Simulation summary

transition-state theory on rev-vdW-DF2//r²SCAN+rVV10 gives the reaction O-H* + SiH(NMe2)3 → O-SiH(NMe2)2* + HNMe2 (SiH(NMe2)3 = tris(dimethylamino)silane) on amorphous SiO2 with 4.1×10¹⁴ OH/cm² (1.45 nm² supercell, gas pressure 10 Pa) (remark: this method missed its lab check on sticking probabilities; one patch of a glass that a learned potential made; the slab has a lower form) a log₁₀ of the net reaction rate per surface site (s⁻¹) at 150 °C, side reactions ignored of 1.4, a log₁₀ of the net reaction rate per surface site (s⁻¹) at 250 °C, side reactions ignored of 0.5, a log₁₀ of the net reaction rate per surface site (s⁻¹) at 350 °C, side reactions ignored of -0.1 and a log₁₀ of the net reaction rate per surface site (s⁻¹) at 450 °C, side reactions ignored of -0.6. transition-state theory on optB88-vdW//r²SCAN+rVV10 gives the reaction MoO2Cl2 → MoOCl2* + O* at a full inhibitor layer of pyridine (bound by pyridine → C5H4N* + ½ H2; 4.7 per nm²), less one molecule per cell, on clean tungsten (110) surface (1.48 nm² supercell, gas pressure 10 Pa) (remark: not checked against measurements; from a constrained structure, not a true saddle; its electronic state is in doubt; the inhibitors move aside, over an unknown barrier; the rate leaves out the wait in a deeper state, so may be far too fast; the top may be a constrained point on the way into the layer; with estimated vibrations) a log₁₀ of the net reaction rate per surface site (s⁻¹) at 250 °C, side reactions ignored of 4.2, a log₁₀ of the net reaction rate per surface site (s⁻¹) at 400 °C, side reactions ignored of 4.2 and a log₁₀ of the net reaction rate per surface site (s⁻¹) at 550 °C, side reactions ignored of 4.1. transition-state theory on rev-vdW-DF2//r²SCAN+rVV10 predicts that the reaction OH* + HCOOH → O2CH* + H2O on amorphous HfO2 with 6.7 OH per nm² (1.19 nm² cell, gas at 10 Pa) (remark: this method missed its lab check on sticking probabilities; an upper limit; no saddle was found; one patch of a glass that a learned potential made) has a log₁₀ of the net reaction rate per surface site (s⁻¹) at 150 °C, side reactions ignored of 4.6, a log₁₀ of the net reaction rate per surface site (s⁻¹) at 250 °C, side reactions ignored of 4.5, a log₁₀ of the net reaction rate per surface site (s⁻¹) at 350 °C, side reactions ignored of 4.5 and a log₁₀ of the net reaction rate per surface site (s⁻¹) at 450 °C, side reactions ignored of 4.5. transition-state theory on r²SCAN+rVV10 predicts that the reaction [C4H9S]* + MoO2Cl2 → Cl* + [C4H9S]MoO2Cl at a full inhibitor layer of butanethiol (bound by BuSH → C4H9S* + ½ H2; 6.1 per nm²) on clean copper (111) surface (1.48 nm² supercell, gas pressure 10 Pa) (remark: not checked against measurements; a lower path may exist; from a constrained structure, not a true saddle; with estimated vibrations) has a log₁₀ of the net reaction rate per surface site (s⁻¹) at 250 °C, side reactions ignored of -14.1, a log₁₀ of the net reaction rate per surface site (s⁻¹) at 400 °C, side reactions ignored of -11.1 and a log₁₀ of the net reaction rate per surface site (s⁻¹) at 550 °C, side reactions ignored of -9.1. transition-state theory on HSE06-D3(BJ)//r²SCAN+rVV10 predicts that the reaction O-H* + BuCHCH2 → O-(BuCHCH2·H)* (BuCHCH2 = 1-hexene) on amorphous Al2O3 with 7.2 OH per nm² (1.11 nm² cell, gas at 10 Pa) (remark: r2SCAN+rVV10 missed its lab check on sticking probabilities; one patch of a glass that a learned potential made; the product can fall back, so it assumes a further step that takes 1 s; the slab has a lower form) has a log₁₀ of the net reaction rate per surface site (s⁻¹) at 150 °C, side reactions ignored of -12.0, a log₁₀ of the net reaction rate per surface site (s⁻¹) at 250 °C, side reactions ignored of -10.1, a log₁₀ of the net reaction rate per surface site (s⁻¹) at 350 °C, side reactions ignored of -8.9 and a log₁₀ of the net reaction rate per surface site (s⁻¹) at 450 °C, side reactions ignored of -9.0. transition-state theory on rev-vdW-DF2//r²SCAN+rVV10 gives the reaction RuO4 → RuO3* + O* at a full inhibitor layer of 3-hexyne (bound by hexyne → C6H9* + ½ H2; 3.2 per nm²), less one molecule per cell, on bare Ru(0001) (1.57 nm² cell, gas at 10 Pa) (remark: not checked against measurements; from a constrained structure, not a true saddle; other bonds change too; with estimated vibrations) a log₁₀ of the net reaction rate per surface site (s⁻¹) at 150 °C, side reactions ignored of 4.3, a log₁₀ of the net reaction rate per surface site (s⁻¹) at 250 °C, side reactions ignored of 4.3 and a log₁₀ of the net reaction rate per surface site (s⁻¹) at 350 °C, side reactions ignored of 4.2. transition-state theory on rev-vdW-DF2//r²SCAN+rVV10 predicts that the reaction OctPO3H2 → C8H18O3P* + H* (by C-H scission; OctPO3H2 = octylphosphonic acid) on bare Mo(110) (1.54 nm² cell, gas at 10 Pa) (remark: this method missed its lab check on sticking probabilities; crowded by its periodic images; with estimated vibrations) has a log₁₀ of the net reaction rate per surface site (s⁻¹) at 150 °C, side reactions ignored of 4.3, a log₁₀ of the net reaction rate per surface site (s⁻¹) at 250 °C, side reactions ignored of 4.2, a log₁₀ of the net reaction rate per surface site (s⁻¹) at 350 °C, side reactions ignored of 4.2 and a log₁₀ of the net reaction rate per surface site (s⁻¹) at 450 °C, side reactions ignored of 4.1. transition-state theory on optB88-vdW//r²SCAN+rVV10 gives the reaction N-H* + HfCp(NMe2)3 → N-Hf(C5H5)(NMe2)2* + HNMe2 (HfCp(NMe2)3 = (cyclopentadienyl)tris(dimethylamido)hafnium) on a-Si2N2O with NH2, OH and NH surface densities of 1.7, 3.4 and 3.4 nm⁻² (1.18 nm² supercell, gas pressure 10 Pa) (remark: r2SCAN+rVV10 missed its lab check on sticking probabilities; a lower path may exist; its edge-sharing tetrahedra may be unusually reactive; one patch of a glass that a learned potential made; the slab has a lower form; with estimated vibrations) a log₁₀ of the net reaction rate per surface site (s⁻¹) at 150 °C, side reactions ignored of 2.9, a log₁₀ of the net reaction rate per surface site (s⁻¹) at 250 °C, side reactions ignored of 1.8, a log₁₀ of the net reaction rate per surface site (s⁻¹) at 350 °C, side reactions ignored of 1.0 and a log₁₀ of the net reaction rate per surface site (s⁻¹) at 450 °C, side reactions ignored of 0.5. transition-state theory on rev-vdW-DF2//r²SCAN+rVV10 gives the reaction PhSH → SPh* + H* (by S-H scission, with the H going to the surface's N; PhSH = benzenethiol) on bare TiN(100) (1.16 nm² cell, gas at 10 Pa) (remark: this method missed its lab check on sticking probabilities; the product can fall back, so it assumes a further step that takes 1 s) a log₁₀ of the net reaction rate per surface site (s⁻¹) at 150 °C, side reactions ignored of -0.4, a log₁₀ of the net reaction rate per surface site (s⁻¹) at 250 °C, side reactions ignored of -3.0, a log₁₀ of the net reaction rate per surface site (s⁻¹) at 350 °C, side reactions ignored of -4.8 and a log₁₀ of the net reaction rate per surface site (s⁻¹) at 450 °C, side reactions ignored of -6.0. transition-state theory on rev-vdW-DF2//r²SCAN+rVV10 gives the reaction O-H* + Ru(tmm)(CO)3 → O-Ru(CO)3(tmm·H)* (Ru(tmm)(CO)3 = tricarbonyl(trimethylenemethane)ruthenium) at a full inhibitor layer of butanethiol (bound by BuSH + OH* → C4H9S* + H2O; 2.7 per nm²), less one molecule per cell, on amorphous TiO2 with 4.1×10¹⁴ OH/cm² (1.46 nm² supercell, gas pressure 10 Pa) (remark: not checked against measurements; one patch of a glass that a learned potential made; the product can fall back, so it assumes a further step that takes 1 s; with estimated vibrations) a log₁₀ of the net reaction rate per surface site (s⁻¹) at 150 °C, side reactions ignored of -7.1, a log₁₀ of the net reaction rate per surface site (s⁻¹) at 250 °C, side reactions ignored of -8.3 and a log₁₀ of the net reaction rate per surface site (s⁻¹) at 350 °C, side reactions ignored of -9.2. transition-state theory on ωB97M-V//r²SCAN+rVV10 predicts that the reaction [C2H2N3]* + HfCp(NMe2)3 → NMe2* + [C2H2N3]Hf(C5H5)(NMe2)2 (HfCp(NMe2)3 = (cyclopentadienyl)tris(dimethylamido)hafnium) at a full inhibitor layer of 1,2,4-triazole (bound by triazole + NH2* → C2H2N3* + NH3; 3.4 per nm²) on a-Si3N4 with an areal density of 4.3 per nm² for NH2 and 4.3 per nm² for NH (1.16 nm² supercell, gas pressure 10 Pa) (remark: not checked against measurements; from a constrained structure, not a true saddle; its edge-sharing tetrahedra may be unusually reactive; one patch of a glass that a learned potential made; the separated products may be too high; the slab has a lower form; with estimated vibrations) has a log₁₀ of the net reaction rate per surface site (s⁻¹) at 150 °C, side reactions ignored of -4.4, a log₁₀ of the net reaction rate per surface site (s⁻¹) at 250 °C, side reactions ignored of -4.3 and a log₁₀ of the net reaction rate per surface site (s⁻¹) at 350 °C, side reactions ignored of -4.2. transition-state theory on r²SCAN+rVV10 gives the reaction B2H6 → B2H5* + H* on Si0.5Ge0.5(100)-p(2×2) (bare surface, buckled dimers) (1.22 nm² supercell, gas pressure 10 Pa) (remark: this method missed its lab check on sticking probabilities; a by-product's leaving isn't counted; a lower path may exist; one random arrangement of the alloy; other bonds change too; the product can fall back, so it assumes a further step that takes 1 s) a log₁₀ of the net reaction rate per surface site (s⁻¹) at 150 °C, side reactions ignored of 3.7, a log₁₀ of the net reaction rate per surface site (s⁻¹) at 250 °C, side reactions ignored of 1.8, a log₁₀ of the net reaction rate per surface site (s⁻¹) at 350 °C, side reactions ignored of -0.2 and a log₁₀ of the net reaction rate per surface site (s⁻¹) at 450 °C, side reactions ignored of -1.7. transition-state theory on ωB97M-V//r²SCAN+rVV10 predicts that the reaction aniline → NHPh* + H* (by N-H scission) on amorphous InGaZnO4 with 6.9×10¹⁴ OH/cm² (1.16 nm² supercell, gas pressure 10 Pa) (remark: r2SCAN+rVV10 missed its lab check on sticking probabilities; one patch of a glass that a learned potential made; the product can fall back, so it assumes a further step that takes 1 s; the slab has a lower form; with estimated vibrations) has a log₁₀ of the net reaction rate per surface site (s⁻¹) at 150 °C, side reactions ignored of 1.5, a log₁₀ of the net reaction rate per surface site (s⁻¹) at 250 °C, side reactions ignored of -1.3, a log₁₀ of the net reaction rate per surface site (s⁻¹) at 350 °C, side reactions ignored of -3.3 and a log₁₀ of the net reaction rate per surface site (s⁻¹) at 450 °C, side reactions ignored of -4.8. transition-state theory on optB88-vdW//r²SCAN+rVV10 gives the reaction Ru(acac)2(CO)2 → Ru(acac)(CO)2* + acac* (Ru(acac)2(CO)2 = bis(acetylacetonato)dicarbonylruthenium) on amorphous WO3, OH coverage 4.1 nm⁻² (native WOx model) (1.46 nm² supercell, gas pressure 10 Pa) (remark: r2SCAN+rVV10 missed its lab check on sticking probabilities; one patch of a glass that a learned potential made; the product can fall back, so it assumes a further step that takes 1 s; with estimated vibrations) a log₁₀ of the net reaction rate per surface site (s⁻¹) at 150 °C, side reactions ignored of -14.6, a log₁₀ of the net reaction rate per surface site (s⁻¹) at 250 °C, side reactions ignored of -13.5, a log₁₀ of the net reaction rate per surface site (s⁻¹) at 350 °C, side reactions ignored of -13.9 and a log₁₀ of the net reaction rate per surface site (s⁻¹) at 450 °C, side reactions ignored of -14.2. transition-state theory on optB88-vdW//r²SCAN+rVV10 gives the reaction SiMe3(NMe2) → SiMe3* + NMe2* (SiMe3(NMe2) = (dimethylamino)trimethylsilane) on pristine TiC(100) (1.21 nm² supercell, gas pressure 10 Pa) (remark: r2SCAN+rVV10 missed its lab check on sticking probabilities; the product can fall back, so it assumes a further step that takes 1 s) a log₁₀ of the net reaction rate per surface site (s⁻¹) at 150 °C, side reactions ignored of -9.4, a log₁₀ of the net reaction rate per surface site (s⁻¹) at 250 °C, side reactions ignored of -8.5, a log₁₀ of the net reaction rate per surface site (s⁻¹) at 350 °C, side reactions ignored of -9.1 and a log₁₀ of the net reaction rate per surface site (s⁻¹) at 450 °C, side reactions ignored of -10.0. transition-state theory on HSE06-D3(BJ)//r²SCAN+rVV10 predicts that the reaction O-H* + MoO2Cl2 → O-MoO2Cl* + HCl at a full inhibitor layer of acetylacetone (enol) (bound by Hacac + OH* → C5H7O2* + H2O; 3.0 per nm²) on monoclinic ZrO2(-111), hydroxylated (4.5 bridging OH per nm²) (1.33 nm² supercell, gas pressure 10 Pa) (remark: not checked against measurements; with estimated vibrations) has a log₁₀ of the net reaction rate per surface site (s⁻¹) at 250 °C, side reactions ignored of -4.8, a log₁₀ of the net reaction rate per surface site (s⁻¹) at 400 °C, side reactions ignored of -4.0 and a log₁₀ of the net reaction rate per surface site (s⁻¹) at 550 °C, side reactions ignored of -3.5. transition-state theory on optB88-vdW//r²SCAN+rVV10 gives the reaction Ru(C6H6)(chd) → Ru(C6H6)* + chd (Ru(C6H6)(chd) = (benzene)(1,3-cyclohexadiene)ruthenium) on amorphous Ta2O5 with 4.7×10¹⁴ OH/cm² (1.27 nm² supercell, gas pressure 10 Pa) (remark: r2SCAN+rVV10 missed its lab check on sticking probabilities; a lower path may exist; one patch of a glass that a learned potential made; the saddle may be that of another motion; the slab has a lower form; with estimated vibrations) a log₁₀ of the net reaction rate per surface site (s⁻¹) at 150 °C, side reactions ignored of -13.2, a log₁₀ of the net reaction rate per surface site (s⁻¹) at 250 °C, side reactions ignored of -10.0, a log₁₀ of the net reaction rate per surface site (s⁻¹) at 350 °C, side reactions ignored of -8.7 and a log₁₀ of the net reaction rate per surface site (s⁻¹) at 450 °C, side reactions ignored of -7.7. transition-state theory on HSE06-D3(BJ)//r²SCAN+rVV10 gives the reaction Ru(tmm)(CO)3 → Ru(tmm)(CO)2* + CO (Ru(tmm)(CO)3 = tricarbonyl(trimethylenemethane)ruthenium) at a full inhibitor layer of bis(dimethylamino)dimethylsilane (bound by SiMe2(NMe2)2 + H* → SiC4H12N* + C2H7N; 1.4 per nm²), less one molecule per cell, on Cu2O(100) with 5.6 bridging OH per nm² (a model of copper's native oxide) (1.43 nm² cell, gas at 10 Pa) (remark: not checked against measurements; an unconfirmed saddle; with estimated vibrations) a log₁₀ of the net reaction rate per surface site (s⁻¹) at 150 °C, side reactions ignored of -10.6, a log₁₀ of the net reaction rate per surface site (s⁻¹) at 250 °C, side reactions ignored of -8.7 and a log₁₀ of the net reaction rate per surface site (s⁻¹) at 350 °C, side reactions ignored of -7.4.